First-principles data

trimagnesium diphosphide (Mg3P2) [P-3m1] | r2SCAN+D3(BJ) | Debye temperature Θ_D from the average sound velocity: 472.0 K